Simulation summary

AlN(10-10) surface with every topmost Al capped by one NH2 and every topmost N by one H, N atom (in C6H18N3Sn; bonded to 2 C and Sn; one of 2 alike) of the adsorbed product of the step N-H* + Sn(NMe2)4 → N-Sn(NMe2)3* + HNMe2, coverage 1.08 per nm²; r2SCAN on r2SCAN+rVV10 geometries (remark: the product may have lower forms); net Bader charge of the nitrogen atom in the ground state -1.27 e; net Bader charge of the core-ionized nitrogen atom, core-hole charge included -1.20 e; Bader electrons gained by the adsorbate upon core-hole creation (overestimates the charge transfer) 0.17; highest minus lowest initial-state N 1s core-level shift (CLS) among like atoms 0.27 eV
fluorinated m-HfO2(-111) at a coverage of 18.3 F atoms nm⁻², N atom (bonded to 2 N, and to Hf of the surface) of intact adsorbed benzotriazole, coverage 0.76 per nm²; r2SCAN on r2SCAN+rVV10 geometries (remark: the surface is metastable, as it has a lower form; a bond of the surface opens); net Bader charge of the nitrogen atom in the ground state -0.12 e; net Bader charge of the core-ionized nitrogen atom, core-hole charge included -0.42 e; Bader electrons gained by the adsorbate upon core-hole creation (overestimates the charge transfer) 0.16
β-silicon nitride, titanium-boron pair (Ti(Si)–B(Si)), charge -1; DFT-r2SCAN; Bader charge on a single N atom at 0.9 Å from the defect centre -1.95 e; Bader charge on a single N atom at 1.8 Å from the defect centre -2.24 e; mean Bader charge on the 2 N atoms in the lower-valued of 2 groups at 2.6 Å from the defect centre -2.25 e; 2-atom average QTAIM charge for the higher-valued of 2 kinds of N site 2.6 Å from the defect centre -2.08 e; Bader charge on a single Si atom at 2.6 Å from the defect centre 3.08 e; Bader charge on a single N atom at 3.1 Å from the defect centre -2.09 e